When a sheet of CaTlBr3 is calculated with DFT-HSE06, the electron affinity χ is 2.29 eV.
We ran DFT-r2SCAN on a (100) film of Ba2MgF6 (about 8 Å thick (on the ordered crystal's own axes), with Cl for the outermost F) and found that its electron affinity χ is 1.53 eV.
When a sheet of Ga4Se3S (space group C2/m, No. 12) (1 layer) is calculated with DFT (LDA) (remark: doubtful), the electron affinity χ is 3.96 eV.
When a sheet of Zr3SSe5 (space group P31m) (2 layers) is calculated with DFT (LDA), the electron affinity χ is 5.47 eV.
When a neutral Se vacancy (4-fold site) in a sheet of YHSe2 (32-atom cell) is calculated with DFT (LDA), the electron affinity χ is 4.42 eV.
We ran r²SCAN+rVV10 on the (11-20) face of CoOsF6 (space group R-3, No. 148) (10.4 Å film) and found that its electron affinity χ is 6.11 eV.
We ran LDA+U on a sheet of CuAsO2 (space group P-1, No. 2) (1 layer) and found that its electron affinity χ is 3.06 eV.
When a Va(Se)^0 center (next to 1 As) in a sheet of AsSe2 (30-atom cell) is calculated with HISS (remark: doubtful), the electron affinity χ is 3.74 eV.
We ran DFT-r2SCAN on the (010) face of K2LiInAs2 (space group Cmce, No. 64) (7.8 Å film) and found that its electron affinity χ is 1.08 eV.
When the (10-11) face of SrOs2O6 (space group P-31m, No. 162) (10.2 Å film) is calculated with HISS+SOC, the electron affinity χ is 4.71 eV.
When a (110) film of SrCaMgP2 (about 8 Å thick (on the ordered crystal's own axes), with Hg for the outermost Ca) is calculated with DFT-HSE06, the electron affinity χ is 2.70 eV.
We ran r²SCAN+rVV10 on a sheet of dehydroxylated pyrophyllite (Al2Si4O11) (1 layer) and found that its electron affinity χ is 2.20 eV.
We ran DFT (LDA) on the (10-10) face of Rb2LiCrI6 (space group P-3m1, No. 164) (6.8 Å film) and found that its electron affinity χ is 4.11 eV.
We ran r²SCAN+rVV10 on a sheet of HfZrS2Se2 (space group C2/m, No. 12) (1 layer) and found that its electron affinity χ is 5.15 eV.
When a sheet of CrSCl (space group P3m1) (2 layers) is calculated with rVV10 (remark: doubtful), the electron affinity χ is 5.41 eV.
We ran DFT (LDA) on the (100) face of CuIn2PSe2 (space group I-4m2, No. 119) (8.2 Å film) and found that its electron affinity χ is 4.71 eV.